DFT results

| Formula | Space group | Case | Method | Remark | Result |
|---|---|---|---|---|---|
| reactant complex of the gas-phase reaction MoOCl4 + Si(OH)3(Si(OH)3) → MoO(Si(OH)3)Cl3 + SiCl(OH)3 | - | singlet; second reactant: a molecular model of an oxygen vacancy, which is an Si-Si bond; surface modeled: silica | PW6B95-D3(BJ)//ωB97X-D3(BJ) | not checked against measurements | 298 K enthalpy referenced to the isolated reactants -73.9 kJ mol⁻¹ |
| hexagonal Ti₂AlC | P6₃/mmc | diffusion of interstitial argon, Ar displaces a lattice Al atom and takes its site en route, slowest direction [001] | RPBE + harmonic transition-state theory on rescaled r²SCAN geometries and vibrations | not checked against measurements; one hop wasn't confirmed by a DFT saddle, so a barrier may be higher; a lower path may have been missed; most of the impurity would be trapped at vacancies, so a measured diffusivity would be lower | log10 diffusivity (m²/s, T = 100 °C) -81.0; log10 diffusivity (m²/s, T = 400 °C) -47.2; log10 diffusivity (m²/s, T = 800 °C) -31.6; apparent activation energy of the diffusion coefficient at 400 °C 5.61 eV; log₁₀ of the diffusivity prefactor in m²/s at 400 °C -5.2 |
| silicon | - | Au_Si–Mnᵢ center, charge +1, spin 3/2, about C3v symmetry, nucleus: Si with 3 Si at 2.35 to 2.37 Å, 1 Au at 2.50 Å and 1 Mn at 2.72 Å, 2.72 Å from the atom with the most spin, mean of 3 alike | r²SCAN on HSE06 geometries | may be spin-contaminated; sensitive to the k-mesh | Voronoi atomic spin population ρ -0.137 electrons |
| reaction Ir(cod)(Cp)* → Ir(Cp)* + cod* on Ir(111) precovered with 5.6 CO per nm² | - | 1.61 nm² cell, cod: 1,5-cyclooctadiene | r²SCAN+rVV10//rev-vdW-DF2 | the same calculation in rev-vdW-DF2 missed its lab check on clean surfaces' barriers; the barrier may be too high, as the path starts above the reactants' lowest state; DFT didn't follow the whole path | barrier height from the adsorbed reactant to the transition state 1.92 eV; apparent activation energy relative to the gas-phase reactant 0.44 eV |
| amorphous indium tin zinc oxide (In:Sn:Zn = 4:1:1 in atomic ratio) with interstitial hydrogen | - | q = -1, H–Sn = 1.70 Å, nearest O at 2.30 Å from H | r²SCAN | a learned potential made the glass; this method's wavenumbers just missed their lab check | highest H vibrational frequency in the harmonic approximation 1951 cm^-1; net atomic charge of H from Bader analysis -0.33 e |
| α-cristobalite SiO₂ (101) with silanol number α_OH = 4.9 nm⁻² (single silanols) | - | O atom (in C5HCuF6O2; bonded to C and Cu; one of 2 alike) of the adsorbed product of the step O-H* + Cu(hfac)2 → O-Cu(hfac)* + Hhfac, surface concentration Γ = 0.61 nm⁻² | r²SCAN ΔSCF on r²SCAN+rVV10 geometries | its lab check passed, but had no case like this; the product may have lower forms | O 1s BE (vs. E_vac of the adsorbate-free surface, one-point calibration to experiment) 538.75 eV; E_B(O 1s) − E_B(substrate O 1s) 0.77 eV; O 1s core-level shift excluding final-state screening, relative to the same line of the substrate 1.68 eV; final-state (screening) contribution to the O 1s binding energy shift from the substrate line -0.91 eV |
| cubic Zr₃Al | Pm3̄m | site-exchange disorder, long-range atomic order 0.00, ordered limit 1, random limit 0 | r²SCAN on PBEsol geometries | a cell changed shape, which a film might not allow | DOS at E_F 0.99 states/(eV atom); excess energy per atom over the defect-free crystal 0.149 eV/atom |
| reaction Ru(CH2CHCH2)2(cod)* → Ru(CH2CHCH2)(cod)* + CH2CHCH2* on Ru(0001) precovered with 7.5 NH per nm² | - | 1.59 nm² cell, cod: 1,5-cyclooctadiene | harmonic transition-state theory on RPBE//rev-vdW-DF2 | the layer has a lower arrangement that the search missed; may be too fast, as any rise to the separated fragments isn't counted; the reactant is unbound in this method, so this means little | 200 °C forward rate constant, log10(k/s⁻¹) -3.9; 300 °C forward rate constant, log10(k/s⁻¹) -0.9; 400 °C forward rate constant, log10(k/s⁻¹) 1.3 |
| substitutional Sn on the Ti site 1.3 Å below the Si-terminated C49-TiSi₂(021) surface | - | a < c < b axis convention, Sn leaves the site on relaxation | RPBE on rescaled rev-vdW-DF2 geometries | the same calculation in rev-vdW-DF2 missed its lab check on pure metals; the real surface would probably be partly covered by its own adatoms | substitution energy referenced to solid α-Sn and solid Ti 2.20 eV |
| 4H-silicon carbide | - | Sc_Si–V_C center, polytype: 4H, defect charge: 0, total spin: 1/2, C site: hexagonal, Si site: quasi-cubic, approx. defect point group: Cs | r²SCAN on HSE06 geometries | - | sum of C atomic spin populations 0.25 electrons; sum of Sc atomic spin populations 0.15 electrons; sum of Si atomic spin populations 0.60 electrons |
| freestanding anatase-phase (I41/amd) TiO₂ nanosheet with (101) faces and 6 cation layers | - | (2×1) slab cell, clean, 2 Ga-for-Ti substitution and 1 V_O per 39 Å² surface unit cell, dopants in the surface cation plane | LDA on r²SCAN+rVV10 geometries | not checked against measurements | solution energy (taking up β-Ga2O3 and giving off rutile TiO2) 0.584 eV per Ga; change in vacuum-level offset upon doping (face nearer the dopants minus far face) -0.43 eV |
| cubic rhodium aluminide | Pm3̄m | Re_Al, Δμ_i ≤ 0 and vacancy E_f ≥ 0 as the only bounds on the rich limits, no limits from other compounds | optB86b-vdW on r²SCAN geometries | not checked against measurements | dissolution energy of Re from bulk Re (Rh-rich) 2.26 eV; dissolution energy of Re from bulk Re (Al-rich) 4.00 eV |